First-principles data

Within HSE06 on r²SCAN geometries, an O atom (bonded to 2 In and 2 Zn; 2.67 Å from the defect) at an O vacancy (charge +2; the missing O was bonded to 2 In and 2 Zn; nearest metals Zn at 2.3 Å, In at 2.4 Å, In at 2.4 Å, Zn at 2.7 Å and In at 3.8 Å) in non-crystalline In-Zn oxide of metal composition In:Zn = 5:1 (remark: such values missed their lab check; a learned potential made the glass; the sign means little, as η is near 1) is found to have a quadrupole coupling C_Q of ¹⁷O of -1.43 MHz. Within r²SCAN, an In atom (bonded to 6 O; to 5 O without the defect; 3.76 Å from the defect) at an O vacancy holding one H (charge -1; as H on metal; the missing O was bonded to 3 In; nearest metals In at 2.1 Å, In at 2.2 Å, In at 2.3 Å, Zn at 3.1 Å and Zn at 3.2 Å) in non-crystalline In-Zn oxide of metal composition In:Zn = 1:1 (remark: such values missed their lab check, which had only other elements; a learned potential made the glass; it may ionize in a larger cell; metals trap two of the electrons, and in HSE06 such forms are almost never as stable as charge +1) is found to have a quadrupole coupling C_Q of ¹¹⁵In of -347 MHz and a field-gradient asymmetry η of 0.56. Within LAK on r²SCAN geometries, an O atom (bonded to 3 Ga; 2.65 Å from the defect) at an O vacancy holding two H (charge +2; as one H on metal and a hydroxyl; the missing O was bonded to 2 Ga and 1 Zn; nearest metals Zn at 1.7 Å, Ga at 1.8 Å, Ga at 3.1 Å, Ga at 3.3 Å and Ga at 3.3 Å) in non-crystalline Ga-Zn oxide of metal composition Ga:Zn = 2:1 (remark: such values missed their lab check; a learned potential made the glass; includes a lasting rearrangement of the glass) is found to have a quadrupole coupling C_Q of ¹⁷O of 5.03 MHz. Within rev-vdW-DF2, an ordered monolayer of the amine C12H27N (R-NH2 → RNH2*, R = dodecyl) on bare (110)-oriented niobium surface (grafting density 3.72 molecules/nm², 2 per simulation cell) (remark: not checked against measurements) is found to have a reaction energy per molecule (from the uncoated surface and the gas, negative if favourable) of -1.90 eV, a reaction energy per area (from the uncoated surface and the gas, negative if favourable) of -7.1 eV/nm² and a work function of the uncoated surface of 4.68 eV. Within RPBE//rev-vdW-DF2, the conversion of adsorbed HCOOH to adsorbed HCOO plus adsorbed hydrogen on Ru(0001) covered beforehand by 1.3 COD per nm² (1.59 nm² cell, cod: 1,5-cyclooctadiene) (remark: not checked against measurements) is found to have a reaction energy (each species adsorbed separately) of -1.01 eV. Within r²SCAN-D4//rev-vdW-DF2, the sublimation 1/2 Al2(hmds)2(Me)2(NH2)2(s) → AlC7H23N2Si2(g) (molecular solid, P21/c, 2 f.u. per primitive cell, assumed isostructural with the gallium analogue) (remark: the same calculation in rev-vdW-DF2 missed its lab check on differences between like compounds) is found to have a static sublimation energy (no vibrations) of 188.7 kJ/mol and a sublimation enthalpy at 298 K of 181.1 kJ/mol. Within HSE06, Bi on Si's site next to Se on Si's site in diamond cubic Si [Fd-3m] (charge 0, spin 1/2, about C3v symmetry, nucleus: Si with 4 Si at 2.34 to 2.36 Å, 5.79 Å from the atom with the most spin, mean of 3 alike) (remark: probably depends on the cell's size; the isotropic part lacks core polarization) is found to have an isotropic ²⁹Si hyperfine coupling a of -19.2 MHz and an axial ²⁹Si hyperfine coupling b (A∥ = a + 2b) of -0.45 MHz. Within r²SCAN+rVV10, Mn 3-atom cluster supported on TiN(111) with a complete NH layer occupying the next layer of N sites (remark: an idealized termination; this method missed its lab check; reactions weren't searched for, so a lower one may exist) is found to have an energy of a form that breaks surface bonds, relative to the lowest intact form of -1.85 eV. Within RPBE ΔSCF on r²SCAN+rVV10 geometries, an F atom (bonded to 2 Ta of the surface) of reacted NF3 (split into N (on Ta) and 3 × F (on Ta)) on bare (110)-oriented tantalum surface (adsorption density 0.81 nm⁻²) (remark: not checked against measurements; other products may be lower) is found to have a core-level F 1s binding-energy shift (relative to F bonded to N in gaseous NF3, after adding the adsorbate-free surface's work function) of -5.21 eV. Within r²SCAN-D4/SMD//B3LYP-D4, the aqueous cleavage of the Si-N bond of Si(NH2)3-NH2 (a cluster model of silicon nitride) by acid hydrolysis with H3O⁺ (6 further explicit waters, etchant at 1 mol/L, associative path) (remark: this method missed its lab check) is found to have a Gibbs energy of the reactant complex relative to the separated reactants (25 °C) of -28.2 kJ/mol, a Gibbs energy of the first transition state relative to the separated reactants (Si-O forms, 25 °C) of -10.7 kJ/mol, a Gibbs energy of the first intermediate relative to the separated reactants (adduct, 25 °C) of -37.5 kJ/mol, a Gibbs energy of the second intermediate relative to the separated reactants (adduct, 25 °C) of -31.4 kJ/mol, a Gibbs energy of the third intermediate relative to the separated reactants (adduct, 25 °C) of -96.4 kJ/mol and a Gibbs energy of the fourth transition state relative to the separated reactants (Si-N breaks, 25 °C) of -57.1 kJ/mol. gaseous GeH2(thf) (name: dihydrido(tetrahydrofuran)germanium) was studied in G0W0@ωB97X-D3(BJ)//ωB97X-D3(BJ), where its binding energy of occupied level 7 (counted from the highest, with levels of like energy grouped) equals 14.9 eV, its binding energy of occupied level 8 (counted from the highest, with levels of like energy grouped) equals 15.4 eV, its binding energy of occupied level 9 (counted from the highest, with levels of like energy grouped) equals 15.8 eV, its binding energy of occupied level 10 (counted from the highest, with levels of like energy grouped) equals 16.4 eV, its binding energy of occupied level 11 (counted from the highest, with levels of like energy grouped) equals 17.8 eV and its binding energy of occupied level 12 (counted from the highest, with levels of like energy grouped) equals 18.2 eV. C on O's site next to a vacancy of O in monoclinic HfO2 [P21/c] (on the O site with 3 Hf neighbours at a mean 2.08 Å and the O site with 3 Hf neighbours at a mean 2.08 Å, net spin 1 μB at charge +3 and 0 μB at charge +2, in a metastable form at charge +2) was studied in r²SCAN (remark: it has rearranged away from the named sites; one charge is never the lowest (negative U); such energies were too low in their lab check), where its vertical emission energy if radiative (electron capture at charge +3) equals 1.43 eV and its vertical photoionization energy (electron release from charge +2) equals 3.69 eV. the Al-terminated Al₃Ta(110) surface with one Al atom at 5.3 Å depth replaced by Sc was studied in rev-vdW-DF2 (remark: this method missed its lab check on pure metals), where its substitution energy (Sc taken from solid Sc, Al returned to solid Al) equals 0.98 eV. Within HISS, Rh replacing Ga in cubic GaP (M_tot = 1 μ_B at q = +1, M_tot = 0 μ_B at q = 0) (remark: the spin is unsure) is found to have a mass-weighted displacement ΔQ between the charge states (+1/0) of 4.15 amu^½ Å and a largest displacement of an atom between the charge states (+1/0) of 0.22 Å. A Ga atom (bonded to 5 O; 2.90 Å from the defect) at an O vacancy holding two H (charge +2; as one H on metal and a hydroxyl; the missing O was bonded to 3 Ga; nearest metals Ga at 1.8 Å, Ga at 2.0 Å, Ga at 2.2 Å, Ga at 3.1 Å and Zn at 3.6 Å) in non-crystalline Ga-Zn oxide of metal composition Ga:Zn = 5:1 was studied in r²SCAN (remark: not checked against measurements; a learned potential made the glass; without the cell's charged background, about 0.2 eV higher per unit of positive charge; with the core hole its sign may differ), where its initial-state Ga 1s binding-energy shift (relative to its element's mean in the defect-free film) equals -0.05 eV and its initial-state Ga 1s binding-energy shift (relative to the same atom without the defect) equals 0.08 eV. Within PBEsol ΔSCF on r²SCAN+rVV10 geometries, a Cl atom (in Cl3MoO; bonded to Mo, and to Pt of the surface; one of 2 alike) of the adsorbed product of the step MoOCl4 → MoOCl3* + Cl* on bare (111)-oriented platinum surface (adsorption density 0.94 nm⁻²) (remark: not checked against measurements; the program warned about the relaxation's electronic state; the product may have lower forms) is found to have a core-level Cl 2p3/2 binding-energy shift (relative to Cl bonded to Mo in gaseous MoOCl4, after adding the adsorbate-free surface's work function) of -1.77 eV.